LC-ωPBE predicts that a C3≡Si• dangling bond near the SiO2/4H-SiC polar-face interfaces, model 3 (0.6 Å into the 4H-SiC from interface 1, the Si face, (0001), of 4H-SiC against SiO2, total charge 0, reaction: Si• + HF → Si-F + H) (remark: one path at one site in one model; the released atom ends up bonded, not free; not checked against measurements) has an E_a,fwd of 1.13 eV, a reverse activation energy of 4.09 eV and a reaction energy of -2.96 eV.